{"formula": "tetragonal ordered ZnS0.5Se0.5", "sg": "No. 115", "xc": "PET-OMat-S (machine-learned potential)", "ΔE relative to Pmn21 [meV atom⁻¹]": -2.64}